First-principles data

gaseous HfCl3(PH3) (name: trichloro(phosphine)hafnium) was studied in ωB97M-V//ωB97X-D3(BJ) (remark: not checked against measurements), where its adiabatic ionisation potential (AIP) equals 6.14 eV.